First-principles data

* CrB-type BaPb: DFT-LDA density ρ 7.44 g cm⁻³, signed distance to the hull of all other phases (positive above) -33 meV atom⁻¹, N(E_F) 0.37 per eV per atom
* GeTeZr2 in R3m: r2SCAN meta-GGA density ρ 7.00 g cm⁻³, signed distance to the hull of all other phases (positive above) 23 meV atom⁻¹, cohesive energy of the solid 5.34 eV per atom, N(E_F) 0.10 per eV per atom